Calculated properties

Compound  Case  Method  Remark  ⟨dNN⟩ around C [Å]  Displacement of the C atom from its ideal lattice site [Å]  Mean nearest-neighbour distance at the substitution site in the pristine host [Å]
F-43m GaSb host with carbon incorporated at 1.56% of the gallium lattice positions (2.7×10²⁰ cm⁻³)  r2SCAN+rVV10 cell dimensions of the dopant-free crystal, periodic dopants in the neutral charge state, local point group -43m  r2SCAN  not checked against measurements  2.341  0.00  2.643